LuV2 in P6/mmm / SevenNet-l3i5 (machine-learned potential) / enthalpy of formation: 0.4 eV per atom
Bi3BrO4 in P4/mmm / LAK / enthalpy of formation: -1.4 eV per atom
ORb2 in R-3m / DFT-PBEsol / enthalpy of formation: -1.0 eV per atom; vs lab value: ORb2 (Fm-3m): formation enthalpy -339 kJ/mol, or -1.17 eV/atom (298 K)
Ba2RuHgN in P4/mmm / MACE-MPA-0 (machine-learned potential) / enthalpy of formation: -0.3 eV per atom
La2O4RbTl in P-6m2 / OFR2 / enthalpy of formation: -2.5 eV per atom
Al2Fe2Si in P-3m1 / RPA@PBEsol (remark: doubtful: it includes the strain energy of another functional's geometry) / enthalpy of formation: -0.2 eV per atom
CuIn2Pd2 in P-3m1 / DFT (r2SCAN) / enthalpy of formation: -0.4 eV per atom
Al2NbRhRu2 in P4mm / hybrid DFT (HSE06) (remark: doubtful: it includes the strain energy of another functional's geometry) / enthalpy of formation: -0.9 eV per atom
Hf2C in P-3m1 / DFT-PBEsol / enthalpy of formation: -0.7 eV per atom
O5Zr3 in C2/c / DFT-PBEsol / enthalpy of formation: -3.2 eV per atom
NbNi2CoAl2 in Pmma / DFT (r2SCAN) / enthalpy of formation: -0.4 eV per atom
Co3Mn5V3Zn in P3m1 / DFT-PBEsol / enthalpy of formation: -0.1 eV per atom
As4Ta3W in P-1 / TM (remark: doubtful: it includes the strain energy of another functional's geometry) / enthalpy of formation: -0.4 eV per atom
ordered SnHgSe0.5Te1.5 in P3m1 / rev-vdW-DF2 / enthalpy of formation: 0.0 eV per atom
Br3V in C2/m / r²SCAN+D3(BJ) / enthalpy of formation: -1.4 eV per atom; vs lab value: Br3V (R-3): formation enthalpy -107 kcal/mol (298 K)
MgNi2TaO6 in R3 / DFT-PBEsol / enthalpy of formation: -1.9 eV per atom